Cu₂SiTe₃ (No. 62)
functional: r2SCAN+rVV10
V/N: 25.5 Å³/atom

HfTe (No. 164)
functional: r2SCAN+D4
V/N: 23.3 Å³/atom

Cu2MgO4 (I41/amd), no spin
functional: r2SCAN+U
V/N: 11.2 Å³/atom

Sn₅Se₄S (No. 166)
functional: optB86b-vdW
V/N: 26.7 Å³/atom